| Compound | Case | Method | Mean distance between bonded cobalt and carbon atoms [Å] | Nearest H–H distance between neighbouring molecules [Å] | Shortest C···H contact between neighbouring molecules [Å] | Nearest C–C distance between neighbouring molecules [Å] |
|---|---|---|---|---|---|---|
| solid Co(C10H16)(C5Me5) (C10H16 has SMILES CC1=C(C)C(C)C(C)=C1C) | molecular crystal, space group Pbca, 8 formula units per primitive cell, hypothetical packing copied from the Rh analogue | rev-vdW-DF2 | 2.037 | 2.13 | 2.75 | 3.63 |